First-principles data

Ta₁₁CrN₁₂ (space group C2, #5), (11-1) surface by r²SCAN → surface energy 2.6 J/m²
GdNi9In2 (space group P4/mbm), (001) surface by r²SCAN → surface energy 1.6 J/m²
Ir₂Mn (space group Cmmm, #65), (311) surface by r²SCAN → surface energy 2.3 J/m²
CaAl(HAsO₄)(AsO₄)·2H₂O (space group P2₁, #4), (10-2) surface by r²SCAN+rVV10 → surface energy 0.7 J/m²
Ni3RhGe4 (space group Pm), (101) surface, no spin by r²SCAN → surface energy 1.5 J/m²
Al₄NiSr (space group Cmcm, #63), (010) surface, no spin by r²SCAN → surface energy 1.0 J/m²
Zr₆Hf₃O (space group Cmc2₁, #36), (021) surface by r²SCAN → surface energy 2.0 J/m²
Zn₅V₄ (space group I4/mmm, #139), (301) surface by r²SCAN → surface energy 1.8 J/m²
Zr8N5 (space group C2/m), (311) surface by r²SCAN → surface energy 2.2 J/m²
CuYSe₂ (space group P2₁/c, #14), (11-1) surface by r²SCAN → surface energy 0.5 J/m²
B-Ta₂O₅, (100) surface by r²SCAN → surface energy 1.0 J/m²
ZnRuTm (space group Imma, #74), (110) surface by r²SCAN → surface energy 1.6 J/m²